{"compound": "YSi3N5", "space_group": "P212121", "system": "C on N's site, site 4a at 0.23 0.15 0.98", "method": "r2SCAN with HSE06 band edges", "emission width at 300 K (electron capture at charge 0) [eV]": 0.71}
{"compound": "delafossite CuScO2", "space_group": "R-3m, rhombohedral", "system": "scandium on the copper site, in the growth that favours it most", "method": "r2SCAN with HSE06 band edges", "formation energy with Fermi level at valence band top (charge -4) [eV]": 19.48}
{"compound": "(110)-oriented Fe7Si surface", "space_group": "I4/mmm, tetragonal", "system": "top layer Fe3Si, then 4 Fe and, on the other side, top layer 4 Fe, then Fe3Si", "method": "r2SCAN", "mean surface energy [J/m²]": 2.39, "mean tensile surface stress averaged over directions [N/m]": 2.4}
{"compound": "Al4V2O9", "space_group": "P-3c1, trigonal", "method": "r2SCAN+U", "nearest neighbours (Al–O) [Å]": 1.86, "nearest neighbours (V–O) [Å]": 1.97}
{"compound": "TbBi2O4Br", "space_group": "P4/mmm", "system": "Fe on Tb's site, in the growth that favours it most", "method": "r2SCAN with HSE06 band edges", "formation energy with Fermi level in mid gap [eV]": 1.55}
{"compound": "GexSn1−xSe (x = 0.104)", "space_group": "Pnma, orthorhombic", "system": "random substitutional alloy", "method": "r2SCAN+rVV10", "mixing energy [meV/atom]": 2.4, "interaction parameter [eV per shared site]": 0.051, "density [g/cm³]": 5.96, "volume above Vegard's law [%]": 0.2}
{"compound": "(100)-oriented LaTe2 surface", "space_group": "P4/nmm, tetragonal", "system": "top layer a half-occupied layer of LaTe2, then LaTe2", "method": "r2SCAN+rVV10", "tensile surface stress averaged over directions [N/m]": 0.5}
{"compound": "Pr2O2Te", "space_group": "I4/mmm, tetragonal", "system": "praseodymium self-interstitial, in the growth that favours it most", "method": "r2SCAN with HSE06 band edges", "formation energy with Fermi level at valence band top (charge +3) [eV]": 1.04, "formation energy with Fermi level at valence band top (charge +2) [eV]": 2.24, "formation energy with Fermi level at valence band top (charge +1) [eV]": 3.56, "formation energy with Fermi level at valence band top (charge 0) [eV]": 5.67, "formation energy with Fermi level at valence band top (charge -1) [eV]": 7.90, "formation energy with Fermi level at valence band top (charge -2) [eV]": 10.33}
{"compound": "Ta2Si", "space_group": "I4/mcm", "system": "dilute La solute", "method": "r2SCAN", "remark": "it replaces Ta", "heat of solution at saturation [eV]": 3.37, "change of volume [Å³ per solute atom]": 11.4}
{"compound": "Ag2HgSiS4", "space_group": "I-42m, tetragonal", "system": "sulfur vacancy", "method": "r2SCAN with HSE06 band edges", "transition level above valence band (+2/0) [eV]": 0.58, "transition level below conduction band (+2/0) [eV]": 0.95}
{"compound": "Ta2CS2", "space_group": "P-3m1", "method": "r2SCAN+rVV10", "layer strain when freed [%]": 0.0, "layer spacing in the crystal [Å]": 8.62, "shortest contact between layers [Å]": 3.59}
{"compound": "Na8Ga2O7", "space_group": "P21/c, monoclinic", "system": "gallium self-interstitial", "method": "HSE06", "remark": "further charges may be stable", "transition level above valence band (+3/+1) [eV]": 2.70, "transition level below conduction band (+3/+1) [eV]": 1.28, "transition level above valence band (+1/0) [eV]": 3.90, "transition level below conduction band (+1/0) [eV]": 0.07}
{"compound": "(101)-oriented Gd2OSe2 surface", "space_group": "Pnma, orthorhombic", "system": "top layer Se (out of GdSe2), then GdSe (out of GdSe2) and GdSe, from the bulk band edges", "method": "HSE06", "electron affinity [eV]": 3.86}
{"compound": "(010)-oriented C30H28CuN8O6S2 surface", "space_group": "P-1, triclinic", "system": "top layer S, then H, from the bulk band edges", "method": "HSE06", "ionization potential [eV]": 6.57}
{"compound": "Cd0.875Mg0.125GeAs2", "space_group": "I-42d", "system": "random alloy", "method": "r2SCAN+rVV10", "mean nearest neighbour distances (Cd–As) [Å]": 2.64, "mean nearest neighbour distances (Mg–As) [Å]": 2.60}
{"compound": "MgCd2ZnSe4", "space_group": "I-4", "system": "N on Se's site", "method": "r2SCAN+rVV10 with HSE06 band edges", "unpaired electrons (charge +1)": 0.00, "unpaired electrons (charge 0)": 1, "unpaired electrons (charge -1)": 0.00}
{"compound": "(10-1)-oriented Sr4Te3Se surface", "space_group": "P2/c, monoclinic", "system": "top layer Sr4Te3Se, then Sr4Te3Se, from the bulk band edges", "method": "HSE06", "ionization potential [eV]": 4.84}
{"compound": "C4H7ClN2Na2O4S", "space_group": "Imma, orthorhombic", "system": "nitrogen vacancy, in equilibrium with the phases into which the crystal would decompose", "method": "r2SCAN+rVV10 with HSE06 band edges", "formation energy with Fermi level in mid gap [eV]": 3.05}
{"compound": "BaGa2Se4", "space_group": "Cccm, orthorhombic", "system": "potassium substitutional on barium, in the growth that favours it most", "method": "r2SCAN+rVV10 with HSE06 band edges", "remark": "further charges may be stable", "formation energy with Fermi level in mid gap [eV]": -0.10}
{"compound": "GeO2", "space_group": "P3121, trigonal", "system": "bromine hopping between interstitial positions, α-quartz, q=-1", "method": "HSE06", "migration barrier (along [0 0 1]) [eV]": 0.20}
{"compound": "(100)-oriented Nb4WMo3 surface", "space_group": "P4/mmm, tetragonal", "system": "top layer a half-occupied layer of Nb, then WMo3", "method": "r2SCAN", "work function [eV]": 3.52}
{"compound": "(110)-oriented ZrSi2O6 surface", "space_group": "C2/c, monoclinic", "system": "top layer O, then ZrO, from the bulk band edges", "method": "r2SCAN", "ionization potential [eV]": 7.43}
{"compound": "RhGeTe3", "space_group": "R-3, rhombohedral", "method": "r2SCAN+rVV10", "nearest neighbours (Ge–Ge) [Å]": 2.38, "nearest neighbours (Ge–Te) [Å]": 2.61, "nearest neighbours (Rh–Te) [Å]": 2.68}
{"compound": "Lu2Ru2O7", "space_group": "Fd-3m, cubic", "method": "r2SCAN", "theoretical least direct gap [eV]": 0.33}